DFT results

BaSr2Pt9 (No. 166) by DFT (r2SCAN) → unscreened plasma energy of the conduction electrons 3.18 eV, smallest eigenvalue of the unscreened plasma frequency tensor 2.21 eV, lowest plasmon energy ħω_pl 22.23 eV, quasi-static Q_LSPR (−ε1/ε2) at 633 nm 0.23, solar-weighted absorptance of an optically thick sample 39 %, daylight transmission at 10 nm thickness 21 %